At the DFT (r2SCAN) level, C_i near the SiO$_{2}$/4H-SiC interface, polar (0001) and (000-1) faces (6.1 Å from interface 2 into the 4H-SiC, C-face (000$\bar{1}$) 4H-SiC in contact with SiO$_{2}$, 1×C + 2×Si bonds for Q = +2, 4×Si bonds for Q = -2) (remark: one site in one model; a lower state of another sort isn't counted; the defect moves or rebonds away from this site; its depth differs with its charge; the same calculation in HSE06 missed its lab check) shows an effective electron correlation energy, U_eff, of the defect in charge state -1 of 0.03 eV.